Relaxed structures from a DFT study of these cases:
- bulk wurtzite Al0.67Sc0.33N; ordered alloy with zigzag chains of the rarer cation, stress-free
- bulk rock-salt TiN; stress-free
- a shorted capacitor of wurtzite Al0.67Sc0.33N (0001) between Ti-ended TiN(111) electrodes; 8 cation planes thick, ordered alloy with zigzag chains of the rarer cation, rock-salt TiN strained to fit the film, single domain

They can include metastable forms, forms that only their symmetry keeps from distorting, and reference structures, such as a clean host or a free molecule. Many lattices were held, and may come from another functional. Learned potentials proposed many of the starting structures, and made any amorphous part.

A periodic stack of film and electrode (14 Al, 3 In, 36 N, 7 Sc and 16 Ti atoms), relaxed in r2SCAN+rVV10 with its third lattice vector free:
76
Lattice="5.6364 0 0 -2.8182 4.9051 0 2.2301 1.427 30.3117" pbc="T T T"
N 2.954 1.834 1.751
N 0.137 3.054 1.754
N 2.669 4.895 2.084
Sc -0.844 4.897 2.231
Al 4.7 1.682 2.441
Al 1.882 3.204 2.442
N 4.617 1.79 4.299
N 1.799 3.095 4.3
N -0.757 4.896 4.414
Sc 2.79 4.895 4.757
Al 2.842 1.656 4.901
Al 0.023 3.229 4.9
N 2.91 1.758 6.774
N 0.092 3.124 6.773
N 2.694 4.894 6.94
Sc -0.867 4.894 7.327
Al 4.696 1.667 7.366
Al 1.878 3.215 7.366
N 4.616 1.773 9.244
N 1.797 3.108 9.245
N -0.786 4.893 9.489
Sc 2.742 4.893 9.779
Al 2.847 1.684 9.874
Al 0.028 3.197 9.874
N 2.932 1.793 11.752
N 0.113 3.088 11.752
N 2.662 4.893 11.911
Sc -0.871 4.893 12.19
Al 4.702 1.658 12.373
Al 1.883 3.222 12.371
N 4.642 1.763 14.268
N 1.825 3.118 14.264
N -0.754 4.893 14.287
Al 2.842 1.629 14.806
Al 0.023 3.256 14.802
Sc 2.842 4.887 14.869
In 1.082 1.546 17.319
In 1.075 4.793 17.399
In 3.906 3.152 17.51
N 1.175 3.043 19.082
N -0.257 5.489 19.093
N 2.572 5.496 19.107
Ti 6.793 1.406 20.186
Ti 3.978 1.377 20.25
Ti 2.537 3.878 20.258
Ti 5.41 3.872 20.254
N 2.574 2.23 21.503
N 5.381 2.233 21.503
N 1.159 4.682 21.495
N 3.979 4.672 21.506
Ti 1.16 3.045 22.746
Ti -0.248 5.504 22.743
Ti 2.572 5.505 22.737
Ti 3.981 3.046 22.777
N 3.976 1.417 24.028
N 6.796 1.412 24.042
N 2.569 3.866 24.037
N 5.384 3.865 24.041
Ti 2.576 2.232 25.323
Ti 5.376 2.223 25.322
Ti 1.161 4.694 25.297
Ti 3.972 4.68 25.314
N 1.147 3.052 26.536
N -0.253 5.532 26.548
N 3.993 3.045 26.577
N 2.556 5.493 26.572
Ti 6.784 1.425 27.739
Ti 2.556 3.844 27.748
Ti 3.985 1.413 27.818
Ti 5.401 3.938 27.757
N 1.136 3.197 29.401
N 3.944 4.53 29.37
N 4.202 1.416 30.042
Al 5.02 3.079 30.215
Al 2.194 4.651 30.219
Sc 4.951 6.319 30.232

A periodic stack of film and electrode (14 Al, 3 In, 36 N, 7 Sc and 16 Ti atoms), relaxed in r2SCAN+rVV10 with its third lattice vector free:
76
Lattice="5.6364 0 0 -2.8182 4.9051 0 -1.3603 2.4538 31.0794" pbc="T T T"
N 2.95 1.777 1.84
N 0.135 3.134 1.839
N 2.727 4.908 2.145
Al -0.904 1.682 2.432
Al 1.914 3.229 2.431
Sc -0.834 4.906 2.377
N -1.003 1.803 4.314
N 1.816 3.113 4.315
N -0.753 4.91 4.539
Sc 2.778 4.91 4.788
Al 2.866 1.691 4.923
Al 0.048 3.224 4.923
N 2.942 1.791 6.802
N 0.124 3.123 6.802
N 2.702 4.91 6.977
Sc -0.846 4.91 7.276
Al -0.917 1.682 7.391
Al 1.901 3.233 7.391
N -0.991 1.783 9.273
N 1.827 3.131 9.274
N -0.763 4.91 9.46
Sc 2.789 4.91 9.777
Al 2.865 1.684 9.86
Al 0.046 3.23 9.86
N 2.94 1.784 11.741
N 0.122 3.129 11.741
N 2.711 4.909 11.969
Al -0.922 1.695 12.341
Al 1.896 3.218 12.343
Sc -0.828 4.909 12.254
N -1.005 1.804 14.219
N 1.812 3.109 14.221
N -0.746 4.909 14.446
Sc 2.777 4.909 14.671
Al 2.867 1.691 14.834
Al 0.048 3.221 14.837
N 2.94 1.817 16.726
N 0.121 3.098 16.732
N 2.637 4.912 16.787
Sc -0.894 4.912 17.223
Al -0.921 1.652 17.291
Al 1.901 3.264 17.292
Ti 3.319 2.44 19.825
Ti 0.526 2.498 19.818
Ti 1.983 4.905 19.779
Ti -0.875 4.917 20.014
N -0.889 3.265 21.069
N 1.94 3.288 21.058
N 0.556 5.736 21.07
N -2.3 5.753 21.065
Ti -2.296 4.101 22.341
Ti 0.536 4.101 22.313
Ti -3.697 6.554 22.296
Ti -0.878 6.562 22.314
N 0.531 2.469 23.593
N 3.351 2.47 23.601
N -0.878 4.924 23.597
N 1.939 4.924 23.602
Ti 0.532 5.742 24.843
Ti -0.869 3.284 24.892
Ti 1.93 3.282 24.892
Ti -2.287 5.753 24.891
N -2.285 4.109 26.133
N 0.538 4.111 26.122
N -3.699 6.566 26.126
N -0.88 6.557 26.126
Ti 3.347 2.516 27.395
Ti -0.905 4.9 27.402
Ti 1.979 4.915 27.395
Ti 0.534 2.474 27.539
N -0.912 3.269 28.489
N 1.935 3.345 28.505
N -2.24 5.729 28.506
In -1.288 2.502 30.745
In 1.603 4.066 30.693
In -1.313 5.692 30.687
